First-principles data

crystal & symmetry & functional & result \\
\hline
fcc Pb & - & r²SCAN+rVV10, with independent particles & film's extinction coefficient k at 193 nm 1.75; film's refractive index n at 193 nm 0.18; thickness for an optical density of 3 at 193 nm 70 nm \\
Mg3Ga2Si2 & Immm & r²SCAN, with independent particles & film's extinction coefficient k at 193 nm 2.28; film's refractive index n at 193 nm 0.53; thickness for an optical density of 3 at 193 nm 51 nm \\
La2Al2Ge3 & C2/m & r²SCAN+rVV10, with independent particles & film's extinction coefficient k at 193 nm 2.36; film's refractive index n at 193 nm 1.06 \\
MgZr2Ga2 & P4/mbm, no. 127 & r²SCAN, with independent particles & film's extinction coefficient k at 193 nm 2.46; film's refractive index n at 193 nm 1.79; thickness for an optical density of 3 at 193 nm 43 nm \\
Dy3Mg8 & R-3m, no. 166 & r²SCAN, with independent particles & film's extinction coefficient k at 193 nm 1.77; film's refractive index n at 193 nm 0.47 \\
Pd2Bi & I4/mmm & r²SCAN, with independent particles & film's extinction coefficient k at 193 nm 1.89; film's refractive index n at 193 nm 1.32; thickness for an optical density of 3 at 193 nm 58 nm \\
Y2RhSi2 & C2/m, no. 12 & r²SCAN, with independent particles & film's extinction coefficient k at 193 nm 1.92; film's refractive index n at 193 nm 1.82 \\
beta-Y2Si2O7 & - & r²SCAN with the gap of HSE06, with independent particles & film's extinction coefficient k at 193 nm 0.00; film's refractive index n at 193 nm 1.94 \\
Th4OsBi3 & P2/c, no. 13 & r²SCAN+rVV10, with independent particles & film's extinction coefficient k at 193 nm 2.54; film's refractive index n at 193 nm 1.21 \\
HfTi2N & C2/m, no. 12 & r²SCAN, with independent particles & film's extinction coefficient k at 193 nm 1.99; film's refractive index n at 193 nm 1.63; thickness for an optical density of 3 at 193 nm 54 nm \\
Mg(IO3)2 & P21 & r²SCAN+U with the gap of HSE06, with independent particles & film's extinction coefficient k at 193 nm 0.91; film's refractive index n at 193 nm 2.40 \\
Ca3Zn2Ge3 & Cmcm & r²SCAN, with independent particles & film's extinction coefficient k at 193 nm 1.82; film's refractive index n at 193 nm 1.04 \\